Calculated properties

trigonal Ti10Si7 (P-31m), As substituting for Si (12-fold site), 1 of 14 replaced by HSE12s -> density of states within about 0.4 eV of the Fermi level 0.491 states/eV per atom
MgFe2P2O8 (P1), neutral O vacancy (site 7 of 8), 26-atom cell by HSE06 -> net spin moment of the cell 16 μB, largest spin moment on one atom 3.431 μB
tetragonal BaNi2Ga2 (I4/mmm), (100) face, slab thickness = 8.3 Å by r2SCAN+rVV10 -> density of states within about 0.2 eV of the Fermi level 0.563 states/eV per atom
V3Ag2 (I4/mmm), (110) surface, 8.5 Å film by r²SCAN -> surface energy 1.81 J/m²
tetragonal Cu5Zn2Al (I4/mmm), (100) face, slab thickness = 5.6 Å by LDA -> work function 4.40 eV
monoclinic ordered LuCuCoAs0.5P1.5 (C2) by r²SCAN -> density of states within about 0.4 eV of the Fermi level 0.342 states/eV per atom, energy of mixing from LuCuCoP2 and LuCuCoAs2 in the I-4m2 structure 5.250 meV/atom
TeSe3O (P1), As substituting for Se (site 4 of 6), 1 in 18 by r2SCAN+rVV10 -> substitution energy 1.23 eV
YCu4Ga (Cmmm), neutral Y interstitial, 36-atom cell by HSE06 -> density of states within about 0.4 eV of the Fermi level 0.342 states/eV per atom